DFT results

Calculations on the Ce_Si defect in low quartz (silica) with r2SCAN with HSE06 band edges (remark: less sure for a partly filled d or f shell; the host's gap may be too narrow; not checked against measurements) yield a transition level above valence band (0/-1) of 5.15 eV and a transition level below conduction band (0/-1) of 2.64 eV. Calculations on the gas-phase reaction Cu(thd)2 + HF → CuF(thd) + Hthd (thd: 2,2,6,6-tetramethyl-3,5-heptanedionato) with transition-state theory on PBE0-D3(BJ)//ωB97M-V (remark: not checked against measurements; the saddle lies below the separated products; the barrier from the reactants' complex may be much higher) yield a log10 of the rate per molecule in s⁻¹ under 100 Pa of the co-reactant (200 °C) of 2.1, a log10 of the rate per molecule in s⁻¹ under 100 Pa of the co-reactant (300 °C) of 2.2 and a log10 of the rate per molecule in s⁻¹ under 100 Pa of the co-reactant (400 °C) of 2.4. Calculations on the reaction Mo(CO)6 → Mo(CO)5* + CO at a full inhibitor layer of methanesulfonic acid (bound by MeSO3H + OH* → CH3SO3* + H2O; 3.6 per nm²) on amorphous Al2O3 with 7.2 OH per nm² (1.11 nm² cell, gas at 10 Pa) with transition-state theory on ωB97M-V//r2SCAN+rVV10 (remark: not checked against measurements; an unconfirmed saddle; one patch of a glass that a learned potential made; the slab has a lower form; with estimated vibrations) yield a log10 of the net rate per site in s⁻¹, ignoring competing reactions (150 °C) of -26.5, a log10 of the net rate per site in s⁻¹, ignoring competing reactions (250 °C) of -21.2 and a log10 of the net rate per site in s⁻¹, ignoring competing reactions (350 °C) of -17.6. With r²SCAN, we obtain for Si on Ni's site in Ni3Si (space group Pm-3m) a relaxation volume (128-site supercell) of 1.7 Å³ and a Bader charge of the antisite Si atom of 0.45 e.